crystal & symmetry & case & method & remark & lowest optical phonon at the zone centre (negative if imaginary) [cm⁻¹] \\
\hline
VSi & P213 & - & GGA-PBEsol & - & 167.9 \\
Au$_{6}$CdAg & Cmmm & - & GGA-PBEsol & - & 55.17 \\
IrS$_{2}$ & P4$_{2}$/mnm & - & HSE & - & -87.03 \\
Ta-Nb-Cu-Ti compound TaNbCu₃Ti₃ & P4mm, #99 & - & r²SCAN & - & 95.01 \\
NbPt & P4/mmm & - & PET-OMat-S (machine-learned potential) & - & 132.8 \\
CdO & I4/m & +1.2% uniaxial strain along [100] & GGA-PBEsol & - & 36.35 \\
WRh$_{2}$ & Cmcm & - & GGA-PBEsol & - & 95.31 \\
BaSrCuAs$_{2}$ & Cmc2$_{1}$ & - & HSE & doubtful: this method may have relaxed the cell to another structure than the given one & 40.61 \\